Calculated properties

AMSET without the carriers' screening of phonons (r2SCAN's bands fitted to HSE06's, with spin-orbit coupling) predicts that In5RbTe8 (#119) (temperature: 600, bands: hse06, carriers: holes, doping: 19) has a Seebeck coefficient with 10¹⁹ holes per cm³ at 600 K by AMSET of 398 μV/K, a peak power factor with holes at 600 K by AMSET of 2.6 μW/(cm K²), a peak power factor with holes at 600 K by AMSET along the best axis of 3.5 μW/(cm K²), a ratio of the best axis's peak power factor with holes at 600 K by AMSET to the worst axis's at that doping of 1.6 and a peak figure of merit with holes at 600 K for an assumed lattice of 0.14. AMSET without the carriers' screening of phonons (r2SCAN's bands fitted to HSE06's, with spin-orbit coupling) gives Zn2AuInTe4 (I-42m) (temperature: 600, bands: hse06, carriers: holes, doping: 19) a Seebeck coefficient with 10¹⁹ holes per cm³ at 600 K by AMSET of 347 μV/K, a peak power factor with holes at 600 K by AMSET of 17.3 μW/(cm K²), a peak power factor with holes at 600 K by AMSET along the best axis of 17.8 μW/(cm K²), a ratio of the best axis's peak power factor with holes at 600 K by AMSET to the worst axis's at that doping of 1.1 and a peak figure of merit with holes at 600 K for an assumed lattice of 0.65. AMSET without the carriers' screening of phonons (r2SCAN's bands fitted to HSE06's, with spin-orbit coupling) predicts that Ba3SSn (#62) (temperature: 600, bands: hse06, carriers: holes, doping: 19) has a Seebeck coefficient with 10¹⁹ holes per cm³ at 600 K by AMSET of 505 μV/K, a peak power factor with holes at 600 K by AMSET of 2.4 μW/(cm K²), a peak power factor with holes at 600 K by AMSET along the best axis of 3.2 μW/(cm K²), a ratio of the best axis's peak power factor with holes at 600 K by AMSET to the worst axis's at that doping of 1.9 and a peak figure of merit with holes at 600 K for an assumed lattice of 0.14. AMSET without the carriers' screening of phonons (r2SCAN's bands fitted to HSE06's, with spin-orbit coupling) predicts that ordered SnSe0.2S0.8 (#36) (temperature: 600, bands: hse06, carriers: holes, doping: 19) has a Seebeck coefficient with 10¹⁹ holes per cm³ at 600 K by AMSET of 342 μV/K, a peak power factor with holes at 600 K by AMSET of 7.4 μW/(cm K²), a peak power factor with holes at 600 K by AMSET along the best axis of 11.9 μW/(cm K²), a ratio of the best axis's peak power factor with holes at 600 K by AMSET to the worst axis's at that doping of 3.3 and a peak figure of merit with holes at 600 K for an assumed lattice of 0.37. AMSET without the carriers' screening of phonons (r2SCAN's bands fitted to HSE06's, with spin-orbit coupling) gives ordered SnTe0.2S0.8 (#36) (temperature: 600, bands: hse06, carriers: holes, doping: 19) a Seebeck coefficient with 10¹⁹ holes per cm³ at 600 K by AMSET of 327 μV/K, a peak power factor with holes at 600 K by AMSET of 11.7 μW/(cm K²), a peak power factor with holes at 600 K by AMSET along the best axis of 13.6 μW/(cm K²), a ratio of the best axis's peak power factor with holes at 600 K by AMSET to the worst axis's at that doping of 1.4 and a peak figure of merit with holes at 600 K for an assumed lattice of 0.51. AMSET without the carriers' screening of phonons (r2SCAN's bands fitted to HSE06's, with spin-orbit coupling) predicts that GePbSn2Te4 (#8) has a Seebeck coefficient with 10¹⁹ holes per cm³ at 600 K by AMSET of 309 μV/K, a rate at which polar phonons scatter holes in the pure crystal at 600 K of 60.0 per ps, a share of polar phonons in the pure crystal's scattering of holes at 600 K of 74 % and a conductivity with 10¹⁹ holes per cm³ at 600 K by AMSET of 169 S/cm. AMSET without the carriers' screening of phonons (r2SCAN's bands fitted to HSE06's, with spin-orbit coupling) gives BaS8Sn7 (#8) (temperature: 600, bands: hse06, carriers: holes, doping: 19) a Seebeck coefficient with 10¹⁹ holes per cm³ at 600 K by AMSET of 326 μV/K, a peak power factor with holes at 600 K by AMSET of 5.0 μW/(cm K²), a peak power factor with holes at 600 K by AMSET along the best axis of 9.8 μW/(cm K²), a ratio of the best axis's peak power factor with holes at 600 K by AMSET to the worst axis's at that doping of 10.7 and a peak figure of merit with holes at 600 K for an assumed lattice of 0.26. AMSET without the carriers' screening of phonons (r2SCAN's bands fitted to HSE06's, with spin-orbit coupling) gives Cu3HgZn2GaSiTe8 (P-4) (temperature: 600, bands: hse06, carriers: holes, doping: 19) a Seebeck coefficient with 10¹⁹ holes per cm³ at 600 K by AMSET of 357 μV/K, a peak power factor with holes at 600 K by AMSET of 18.8 μW/(cm K²), a peak power factor with holes at 600 K by AMSET along the best axis of 19.4 μW/(cm K²), a ratio of the best axis's peak power factor with holes at 600 K by AMSET to the worst axis's at that doping of 1.1 and a peak figure of merit with holes at 600 K for an assumed lattice of 0.76. AMSET without the carriers' screening of phonons (r2SCAN's bands fitted to HSE06's, with spin-orbit coupling) predicts that AgGaTe2 (I-42d) (temperature: 600, bands: hse06, carriers: holes, doping: 19) has a Seebeck coefficient with 10¹⁹ holes per cm³ at 600 K by AMSET of 333 μV/K, a peak power factor with holes at 600 K by AMSET of 19.3 μW/(cm K²), a peak power factor with holes at 600 K by AMSET along the best axis of 20.1 μW/(cm K²), a ratio of the best axis's peak power factor with holes at 600 K by AMSET to the worst axis's at that doping of 1.1 and a peak figure of merit with holes at 600 K for an assumed lattice of 0.64. AMSET without the carriers' screening of phonons (r2SCAN's bands fitted to HSE06's, with spin-orbit coupling) predicts that PbI2 (P63/mmc) (temperature: 600, bands: hse06, carriers: holes, doping: 19) has a Seebeck coefficient with 10¹⁹ holes per cm³ at 600 K by AMSET of 424 μV/K, a peak power factor with holes at 600 K by AMSET of 5.9 μW/(cm K²), a peak power factor with holes at 600 K by AMSET along the best axis of 6.5 μW/(cm K²), a ratio of the best axis's peak power factor with holes at 600 K by AMSET to the worst axis's at that doping of 1.3 and a peak figure of merit with holes at 600 K for an assumed lattice of 0.27. AMSET without the carriers' screening of phonons (r2SCAN's bands fitted to HSE06's, with spin-orbit coupling) gives Bi2KTe4Tl (#166) (temperature: 600, bands: hse06, carriers: holes, doping: 19) a Seebeck coefficient with 10¹⁹ holes per cm³ at 600 K by AMSET of 51 μV/K, a peak power factor with holes at 600 K by AMSET of 3.6 μW/(cm K²), a peak power factor with holes at 600 K by AMSET along the best axis of 5.3 μW/(cm K²), a ratio of the best axis's peak power factor with holes at 600 K by AMSET to the worst axis's at that doping of 45.8 and a peak figure of merit with holes at 600 K for an assumed lattice of 0.19. AMSET without the carriers' screening of phonons (r2SCAN's bands fitted to HSE06's, with spin-orbit coupling) gives CuNbTe6W2 (#36) (temperature: 600, bands: hse06, carriers: holes, doping: 19) a Seebeck coefficient with 10¹⁹ holes per cm³ at 600 K by AMSET of 386 μV/K, a peak power factor with holes at 600 K by AMSET of 59.0 μW/(cm K²), a peak power factor with holes at 600 K by AMSET along the best axis of 86.4 μW/(cm K²), a ratio of the best axis's peak power factor with holes at 600 K by AMSET to the worst axis's at that doping of 8.6 and a peak figure of merit with holes at 600 K for an assumed lattice of 1.30. AMSET without the carriers' screening of phonons (r2SCAN's bands fitted to HSE06's, with spin-orbit coupling) predicts that CsCuO2 (#63) (temperature: 600, bands: hse06, carriers: holes, doping: 19) has a Seebeck coefficient with 10¹⁹ holes per cm³ at 600 K by AMSET of 582 μV/K, a peak power factor with holes at 600 K by AMSET of 2.0 μW/(cm K²), a peak power factor with holes at 600 K by AMSET along the best axis of 5.1 μW/(cm K²), a ratio of the best axis's peak power factor with holes at 600 K by AMSET to the worst axis's at that doping of 12.3 and a peak figure of merit with holes at 600 K for an assumed lattice of 0.11. AMSET without the carriers' screening of phonons (r2SCAN's bands fitted to HSE06's, with spin-orbit coupling) predicts that Se11S (C2) has a Seebeck coefficient with 10¹⁹ holes per cm³ at 600 K by AMSET of 477 μV/K and a rate at which polar phonons scatter holes in the pure crystal at 600 K of 40.7 per ps. AMSET without the carriers' screening of phonons (r2SCAN's bands fitted to HSE06's, with spin-orbit coupling) gives thallium arsenic selenide (#198) (temperature: 600, bands: hse06, carriers: holes, doping: 19) a Seebeck coefficient with 10¹⁹ holes per cm³ at 600 K by AMSET of 524 μV/K, a peak power factor with holes at 600 K by AMSET of 8.5 μW/(cm K²), a peak power factor with holes at 600 K by AMSET along the best axis of 8.5 μW/(cm K²), a ratio of the best axis's peak power factor with holes at 600 K by AMSET to the worst axis's at that doping of 1.0 and a peak figure of merit with holes at 600 K for an assumed lattice of 0.42. AMSET without the carriers' screening of phonons (r2SCAN's bands fitted to HSE06's, with spin-orbit coupling) predicts that digallium pentatelluride (#36) has a Seebeck coefficient with 10¹⁹ holes per cm³ at 600 K by AMSET of 452 μV/K, a rate at which polar phonons scatter holes in the pure crystal at 600 K of 171.4 per ps, a share of polar phonons in the pure crystal's scattering of holes at 600 K of 85 % and a conductivity with 10¹⁹ holes per cm³ at 600 K by AMSET of 17 S/cm.